Calculated properties

Crystal & Symmetry & Case & Functional & Remark & Result \\
\hline
kesterite CZGS & - & Pd$_{\mathrm{Cu}}$ defect (site 1 of 2), 1 out of 8 & GGA-PBEsol & doubtful & total spin moment per cell 0.122 μB; maximum local spin moment 0.048 μB \\
Y$_2$LuScO$_6$ & P-6m2 & N replacing O (next to 3 Lu), site fraction 1/18 & GGA-PBEsol & - & total spin moment per cell 1 μB; maximum local spin moment 0.519 μB \\
In$_4$Ga$_2$AlP$_7$ & Cm & neutral Al antisite on the P site (site 3 of 7), 42-atom host supercell & HSE & doubtful & total spin moment per cell 2 μB \\
VSe & Cmcm & Nb replacing vanadium, site fraction 1/16 & GGA-PBEsol & doubtful & total spin moment per cell 0.148 μB; maximum local spin moment 2.028 μB \\
GeS$_2$ & I-42d & Mn replacing Ge, site fraction 1/10 & mBEEF & - & total spin moment per cell 3 μB; maximum local spin moment 3.238 μB \\
HgZn$_5$S$_4$Se$_2$ & P3m1 & As replacing S (site 1 of 4), site fraction 1/16 & r²SCAN & doubtful: the moment doesn't fit the electron count, so bands are partly filled on this k-mesh & total spin moment per cell 0.556 μB; maximum local spin moment 0.128 μB \\
Cd$_3$Hg$_3$S$_4$Se$_2$ & P3m1 & neutral Cd vacancy (next to 3 S and 1 Se), 36-atom host supercell & r²SCAN & doubtful: the moment doesn't fit the electron count, so bands are partly filled on this k-mesh & total spin moment per cell 0.874 μB; maximum local spin moment 0.103 μB \\
KPtO6I & P312 & N substituting for O, 1 in 18 & r2SCAN+D3(BJ)-ATM & - & total spin moment per cell 1 μB; maximum local spin moment 0.642 μB \\
Ba$_2$CN$_2$I$_2$ & C2/m & neutral Ba vacancy, 28-atom host supercell & GGA-PBEsol & doubtful: the moment doesn't fit the electron count, so bands are partly filled on this k-mesh & total spin moment per cell 1.603 μB; maximum local spin moment 0.425 μB \\
MgBi$_2$Te$_4$ & R-3m & neutral Bi vacancy, 28-atom host supercell & DSH & doubtful & total spin moment per cell 1 μB \\
α-UO3 & P-3m1 & N substituting for O (2-fold site), 1 in 27 & LDA+U+SOC & - & total spin moment per cell 0.974 μB; maximum local spin moment 0.423 μB; largest absolute orbital contribution to an atom's magnetic moment 0.130 μB \\
chalcopyrite ZnSiP2 & I-42d & Ir substituting for Si, 1 in 10 & optB88-vdW & - & total spin moment per cell 0.995 μB; maximum local spin moment 0.314 μB \\